DFT results

DFT-r2SCAN predicts that Mn2B (I4/mcm) (+1% (100) biaxial strain) (remark: without LO-TO splitting) has an ω_max(Γ) of 631 1/cm.

DFT-PBEsol gives Li2MgCl2Br2 (Cmmm) (remark: without LO-TO splitting) an ω_max(Γ) of 353 1/cm.

DFT-HSE06 gives CuAu-ordered CuGaSe2 (remark: without LO-TO splitting) an ω_max(Γ) of 268 1/cm. When CuGaSe2 (chalcopyrite, I-42d) is measured, the highest zone-centre phonon is 273 cm⁻¹ (single crystal, E mode, Raman).

r²SCAN+D3(BJ) predicts that Cu2SnCl6 (R-3) (remark: without LO-TO splitting) has an ω_max(Γ) of 294 1/cm.

PET-OMat-S (machine-learned potential) predicts that W2P (I4/mcm) (cell parameters taken from W2B) (remark: without LO-TO splitting) has an ω_max(Γ) of 515 1/cm.

DFT-PBEsol gives Zn2LaSi2 (P4/mmm) (remark: without LO-TO splitting) an ω_max(Γ) of 425 1/cm.

DFT-PBEsol predicts that Sn2Pb3Se2Te3 (R3m) (-2.4% strain applied along the [1-100] axis) (remark: without LO-TO splitting) has an ω_max(Γ) of 144 1/cm.

PET-OMAD-S (machine-learned potential) predicts that CaMg2H6 (P4/mmm) (cell parameters taken from SrMg2H6) (remark: without LO-TO splitting) has an ω_max(Γ) of 1535 1/cm.